DFT results

* La2MgGeO6 (R-3, rhombohedral), zirconium on the lanthanum site (Zr_La): r²SCAN with HSE06 band edges emission bandwidth at 300 K for hole capture by a center of charge 0 0.66 eV
* Ag2F5 (P-1, triclinic), (10-2) surface plane, F termination above F and F: r²SCAN calculated band gap at the surface 0.43 eV
* CaAgP (P-62m), (11-20) surface, ending in half a plane of Ag over 2 Ag and, on the other side, ending in half a plane of Ag over 2 Ca: r²SCAN average surface energy 1.12 J m⁻², azimuthally averaged mean surface stress (tensile > 0) 0.8 N/m
* PdBrCl (P21/c, monoclinic): r²SCAN+rVV10 exfoliation energy per unit area 21.7 meV/Å², layer exfoliation energy (ΔE_exf) 91 meV per atom, ionisation energy of the monolayer 6.79 eV, electron affinity of the monolayer 5.29 eV, geometric thickness of one layer (without vdW radii) 5.39 Å
* Sr2AlNbO6 (strontium aluminum niobate) (Fm-3m, cubic), nitrogen on the oxygen site (N_O): r²SCAN with HSE06 band edges charge-state transition level (+/0) referenced to the VBM 1.30 eV, charge-state transition level (+/0) under the CBM 3.22 eV, charge-state transition level (0/-) referenced to the VBM 1.59 eV, charge-state transition level (0/-) under the CBM 2.93 eV
* TbPdIn (P-62m, hexagonal), (10-10) surface plane, half a layer of TbPdIn termination above In: r²SCAN half the trace of the surface stress tensor (tensile positive) 0.9 N/m
* Sc2Cu2Zn3 (C2/m), (001) surface, ending in Zn over Sc: r²SCAN half the trace of the surface stress tensor (tensile positive) 1.2 N/m
* YCr2Si2 (I4/mmm, tetragonal), (101) surface plane, Cr termination above Si: r²SCAN E_vac − EF 4.1 eV